PBE+D3(BJ) predicts that ordered GaTe0.25Se0.5S0.25 in P3m1 has an elastic constant C13 of 10.73 GPa, an elastic constant C33 of 37.01 GPa and an elastic constant C44 of 9.96 GPa. DFT-PBEsol gives PbZnTe2 in R-3m an elastic constant C13 of 41.36 GPa, an elastic constant C33 of 82.36 GPa, an elastic constant C44 of 23.52 GPa, a Poisson's ratio (Hill average) of 0.337, a longitudinal speed of sound in a polycrystal of 3.139 km/s and a transverse speed of sound in a polycrystal of 1.557 km/s. PBEsol+D3 gives ordered AlAs0.5Sb0.5 in P3m1 an elastic constant C13 of 32.57 GPa, an elastic constant C33 of 135.4 GPa, an elastic constant C44 of 26.41 GPa, a Poisson's ratio (Hill average) of 0.280, a Vickers hardness (empirical estimate) of 4.935 GPa and a longitudinal speed of sound in a polycrystal of 5.170 km/s. DFT-PBE predicts that ZnGeN2 in R-3m has an elastic constant C13 of 77.88 GPa, an elastic constant C33 of 386.2 GPa, an elastic constant C44 of 37.77 GPa, a Poisson's ratio (Hill average) of 0.311, a longitudinal speed of sound in a polycrystal of 6.576 km/s and a transverse speed of sound in a polycrystal of 3.441 km/s.